First-principles data

rhombohedral MgSc2SiO6 (space group R-3, #148) by r²SCAN → mean electron mass 1.89 electron masses
orthorhombic MgPbS2 (space group Pmc21, #26) by GGA-PBEsol → mean electron mass 0.57 electron masses
Bi2O3 (space group P-421c), -1% biaxial strain in the (001) plane by r²SCAN → mean electron mass 0.32 electron masses
rhombohedral Ca4P2HBr (space group R-3m, #166) by r²SCAN → mean electron mass 0.63 electron masses
monoclinic GaBr2 (space group C2/m, #12), pressurized to 3 GPa by rev-vdW-DF2 → mean electron mass 0.30 electron masses
triclinic C3H5NS2 (space group P-1, #2) by r2SCAN+D3(BJ) → mean electron mass 3.29 electron masses
AlSeCl7 (space group P1) by r2SCAN+D3(BJ) (remark: doubtful) → mean electron mass 4.94 electron masses
Ga4B3As7 (space group R3) by r²SCAN → mean electron mass 0.31 electron masses
tetragonal MgMnSe2 (space group P-4m2, #115), +2% (001) biaxial strain by AM05 → mean electron mass 1.98 electron masses
monoclinic AlB2N3 (space group C2/m, #12), pressurized to 1.5 GPa by rev-vdW-DF2 → mean electron mass 0.61 electron masses
trigonal Sr3In3Ge2TaO14 (space group P321, #150) by r²SCAN → mean electron mass 0.42 electron masses
triclinic C18H4I4N4S4 (space group P-1, #2), pressurized to 2 GPa by r2SCAN+rVV10 (remark: doubtful) → mean electron mass 1.08 electron masses